First-principles data

C3Ge5Si7Sn in No. 160 (+1.5% shear strain between [1-100] and [11-20]) was studied in LDA, where its D(E) averaged from about 0.4 eV below to about 0.4 eV above EF equals 0.107 states/eV per atom.

MoZr5N5 in C2/m (on the lattice of HfZr5N5) was studied in LDA, where its D(E) averaged from about 0.4 eV below to about 0.4 eV above EF equals 0.525 states/eV per atom.

HgScAu in P-62m was studied in LDA, where its D(E) averaged from about 0.4 eV below to about 0.4 eV above EF equals 0.699 states/eV per atom.

Within LDA, STeV in No. 10 (no spin) is found to have a D(E) averaged from about 0.4 eV below to about 0.4 eV above EF of 0.698 states/eV per atom.

HfZr3Pb2As2 in P-6m2 was studied in HSEsol+SOC, where its D(E) averaged from about 0.4 eV below to about 0.4 eV above EF equals 0.594 states/eV per atom.

Co2Ge2PdPt in No. 38 was studied in optB86b-vdW, where its D(E) averaged from about 0.4 eV below to about 0.4 eV above EF equals 0.755 states/eV per atom and its largest atomic spin magnetic moment equals 1.162 Bohr magnetons.

Hf3Se8Ti in No. 166 (at 6 GPa) was studied in rev-vdW-DF2, where its D(E) averaged from about 0.4 eV below to about 0.4 eV above EF equals 0.214 states/eV per atom.

AlAs4N3Sb6 in No. 160 was studied in rMS-RPBEl, where its D(E) averaged from about 0.4 eV below to about 0.4 eV above EF equals 0.245 states/eV per atom.

FeTa5 in No. 65 (spins alternating (001) planes) was studied in GGA-PBEsol, where its D(E) averaged from about 0.4 eV below to about 0.4 eV above EF equals 0.947 states/eV per atom, its largest atomic spin magnetic moment equals 0.000 Bohr magnetons and its energy relative to the ferromagnetically initialized state equals -2.50 meV per Fe atom.

Co12Mo2TaW in No. 187 (-1% biaxial strain in the (0001) plane) was studied in r²SCAN, where its D(E) averaged from about 0.4 eV below to about 0.4 eV above EF equals 0.642 states/eV per atom, its degree of spin polarisation around EF equals -7.65 %, its largest atomic spin magnetic moment equals 0.742 Bohr magnetons, its energy difference ΔE with respect to the unstrained lattice equals 4.533 meV/atom and its average of the two in-plane principal stresses (tension taken as positive) equals -6.127 GPa.

Within r²SCAN, Sr3MnBi2O9 in P-3m1 is found to have a D(E) averaged from about 0.4 eV below to about 0.4 eV above EF of 0.082 states/eV per atom, a degree of spin polarisation around EF of 8.25 % and a largest atomic spin magnetic moment of 2.875 Bohr magnetons.

Within LDA, SbSe4Te in No. 12 (C2/m order) is found to have a D(E) averaged from about 0.4 eV below to about 0.4 eV above EF of 0.374 states/eV per atom.

Within MS-PBEl, C2In2Ti3Zr in No. 164 (on the lattice of Hf3ZrIn2C2) is found to have a D(E) averaged from about 0.4 eV below to about 0.4 eV above EF of 0.386 states/eV per atom.

Br6KV2 in No. 162 (spins ferromagnetic) was studied in GGA-PBEsol, where its D(E) averaged from about 0.4 eV below to about 0.4 eV above EF equals 0.687 states/eV per atom, its degree of spin polarisation around EF equals 100 % and its largest atomic spin magnetic moment equals 2.179 Bohr magnetons.

NiO4V in No. 13 (-2.25% uniaxial strain along [010], other dimensions held) was studied in GGA-PBEsol, where its D(E) averaged from about 0.4 eV below to about 0.4 eV above EF equals 0.437 states/eV per atom, its degree of spin polarisation around EF equals 29.92 %, its largest atomic spin magnetic moment equals 0.542 Bohr magnetons, its energy difference ΔE with respect to the unstrained lattice equals 5.603 meV/atom and its σ_uniaxial (tensile > 0) equals -8.334 GPa.

MoSe8V2W in No. 8 (-2.4% biaxial strain in the (100) plane, other dimensions held) was studied in r2SCAN+D3(BJ), where its D(E) averaged from about 0.4 eV below to about 0.4 eV above EF equals 0.373 states/eV per atom, its energy difference ΔE with respect to the unstrained lattice equals 17.11 meV/atom and its average of the two in-plane principal stresses (tension taken as positive) equals -5.958 GPa.

Gd3OZr in No. 115 was studied in r²SCAN, where its D(E) averaged from about 0.4 eV below to about 0.4 eV above EF equals 0.819 states/eV per atom, its shear modulus (VRH average) equals 38.01 GPa, its E_VRH equals 95.31 GPa, its elastic stiffness constant C11 equals 90.96 GPa, its elastic stiffness constant C12 equals 46.54 GPa and its elastic stiffness constant C13 equals 50.78 GPa.

Within rev-vdW-DF2, SSe3TiW in No. 12 (at 0.5 GPa) is found to have a D(E) averaged from about 0.4 eV below to about 0.4 eV above EF of 0.615 states/eV per atom.

Within r²SCAN, Co4GaMn3 in No. 141 (remark: doubtful) is found to have a D(E) averaged from about 0.4 eV below to about 0.4 eV above EF of 0.766 states/eV per atom.

CrNb6OsRu4 in No. 71 was studied in HSE, where its D(E) averaged from about 0.4 eV below to about 0.4 eV above EF equals 0.658 states/eV per atom.

Within WC, O5Zr3 in No. 15 (remark: doubtful: the average over energy may be far from the value at the Fermi level itself, and can even change the other way) is found to have a D(E) averaged from about 0.4 eV below to about 0.4 eV above EF of 0.356 states/eV per atom.

Within GGA-PBEsol, Ag3AuHg8Ti4 in No. 139 is found to have a D(E) averaged from about 0.4 eV below to about 0.4 eV above EF of 0.851 states/eV per atom, a degree of spin polarisation around EF of 13.08 % and a largest atomic spin magnetic moment of 1.052 Bohr magnetons.

MoNb3Se2Te6 in No. 156 (-1.5% uniaxial strain along [1-100]) was studied in rev-vdW-DF2, where its D(E) averaged from about 0.4 eV below to about 0.4 eV above EF equals 0.691 states/eV per atom, its energy difference ΔE with respect to the unstrained lattice equals 1.601 meV/atom and its σ_uniaxial (tensile > 0) equals -1.203 GPa.

Within r²SCAN, CP2S3Y6 in No. 12 (+3% shear strain between [100] and [010]) is found to have a D(E) averaged from about 0.4 eV below to about 0.4 eV above EF of 0.250 states/eV per atom, an energy difference ΔE with respect to the unstrained lattice of 3.324 meV/atom and a shear stress component of 1.678 GPa.